DFT results

1. elementary step CH3OH* → CH2OH* + H* on CH2CHCH2-covered Ru(0001) with 2.9 preadsorbed CH2CHCH2 per nm², cell cross-section 1.02 nm^2: rev-vdW-DF2 C-H distance in the transition state (breaking bond) 1.48 Å, magnitude of the transition state's imaginary frequency (rigid slab) 965 cm-1, net Bader charge on the adsorbate in the transition state -0.20 e, zero-point correction to the forward barrier -0.14 eV